DFT results

ordered zinc-blende Si₀.₅Ge₀.₅ in F4̄3m, diffusion of interstitial Sn, q = 0
functional: hybrid DFT (HSE06)
energy barrier for three-dimensional migration: 1.21 eV